According to GFN1-xTB (tight binding), rhombohedral Bi2Te3 in R-3m (-1% biaxial strain in the (0001) plane) has a ΔE vs. the undeformed cell of 0.797 meV/atom and an average in-plane normal stress (+ tensile, − compressive) of -0.428 GPa.
According to PET-OMat-S (machine-learned potential), tetragonal ScBa2BiO6 in P4/mmm (+4.5% biaxial strain in the (001) plane) has a ΔE vs. the undeformed cell of 45.16 meV/atom and an average in-plane normal stress (+ tensile, − compressive) of 9.392 GPa.
According to DFT (LDA), orthorhombic HfSnO4 in Cmmm (-0.75% biaxial strain in the (001) plane) has a ΔE vs. the undeformed cell of 1.512 meV/atom and an average in-plane normal stress (+ tensile, − compressive) of -2.711 GPa.
According to BLYP, HfZrO4 in Pmmn (+3% uniaxial strain along [010]) has a ΔE vs. the undeformed cell of 5.638 meV/atom and a stress along the uniaxial loading direction (positive for tension) of 5.188 GPa.
At the DFT (r2SCAN) level, tetragonal Sr3HfTi2O9 in P4/mmm (-1.6% biaxial strain in the (110) plane) shows a ΔE vs. the undeformed cell of 8.195 meV/atom and an average in-plane normal stress (+ tensile, − compressive) of -6.417 GPa.
According to DFT (PBE), monoclinic In3GaAlSb5 in Cm (+1% uniaxial strain along [100]) has a ΔE vs. the undeformed cell of 0.701 meV/atom and a stress along the uniaxial loading direction (positive for tension) of 0.678 GPa.
At the CHGNet 0.3.0 (machine-learned potential) level, orthorhombic VTaSe4 in Cmmm (+1.5% uniaxial strain along [001]) shows a ΔE vs. the undeformed cell of 0.333 meV/atom and a stress along the uniaxial loading direction (positive for tension) of 0.262 GPa.
At the SevenNet-l3i5 (machine-learned potential) level, cubic Co2SiO4 in Fd-3m (+3% biaxial strain in the (001) plane, other dimensions held) shows a ΔE vs. the undeformed cell of 18.23 meV/atom and an average in-plane normal stress (+ tensile, − compressive) of 9.112 GPa.
According to DFT (PBEsol), wurtzite InSb in P63mc (-1% biaxial strain in the (0001) plane) has a ΔE vs. the undeformed cell of 2.026 meV/atom and an average in-plane normal stress (+ tensile, − compressive) of -0.954 GPa.
At the PET-OMat-S (machine-learned potential) level, tetragonal ordered Ge0.5Si0.5O2 in P-42_1m (+2.4% biaxial strain in the (100) plane) shows a ΔE vs. the undeformed cell of 14.67 meV/atom and an average in-plane normal stress (+ tensile, − compressive) of 10.88 GPa.
At the DFT (PBE) level, a nanosheet of HfSe2 (+0.8% biaxial strain in its plane) shows a ΔE vs. the undeformed cell of 1.404 meV/atom and an avg. in-plane σ2D (tension > 0) of 0.674 N/m.
At the MACE-MPA-0 (machine-learned potential) level, rhombohedral WMo6 in R-3 (-1% biaxial strain in the (0001) plane) shows a ΔE vs. the undeformed cell of 4.123 meV/atom and an average in-plane normal stress (+ tensile, − compressive) of -4.304 GPa.
According to MACE-MPA-0 (machine-learned potential), Ta8C5 in R-3m (+1.5% uniaxial strain along [0001]) has a ΔE vs. the undeformed cell of 2.709 meV/atom and a stress along the uniaxial loading direction (positive for tension) of 4.432 GPa.
According to SevenNet-l3i5 (machine-learned potential), ZnAl2O4 spinel (+2.25% uniaxial strain along [111], other dimensions held) has a ΔE vs. the undeformed cell of 5.525 meV/atom and a stress along the uniaxial loading direction (positive for tension) of 7.952 GPa.
According to PBE+D3(BJ), monoclinic ordered WS1.5Se0.5 in Cm (-1.5% uniaxial strain along [010]) has a ΔE vs. the undeformed cell of 3.102 meV/atom and a stress along the uniaxial loading direction (positive for tension) of -3.598 GPa.
According to DFT (PBEsol), trigonal MgZn2O3 in P-3m1 (+4.5% biaxial strain in the (0001) plane, other dimensions held) has a ΔE vs. the undeformed cell of 45.14 meV/atom and an average in-plane normal stress (+ tensile, − compressive) of 15.51 GPa.